First-principles data

| crystal | system | theory | remark | Hf 4f XPS chemical shift relative to the defect-free host [eV] | initial-state Hf 4f binding-energy shift with respect to the pristine crystal [eV] | final-state contribution to the Hf 4f core-level shift relative to the perfect crystal [eV] |
|---|---|---|---|---|---|---|
| baddeleyite-type hafnium oxide | point defect S<sub>O</sub>, charge 0, on the O site with 3 Hf at 2.04 to 2.14 Å, atom: Hf with 6 O at 2.04 to 2.34 Å and 1 S at 2.37 Å, 2.4 Å from the defect | r2SCAN ΔSCF | such values missed their lab check, which had only other elements; the frozen core may make Hf's shifts 10 to 20% too large | -0.26 | -0.10 | -0.16 |